DFT results

At the revPBE level, a 2D sheet of Sn2Pt2Se3S5 (remark: doubtful: it includes the strain energy of another functional's geometry) shows a formation energy of -0.31 eV per atom.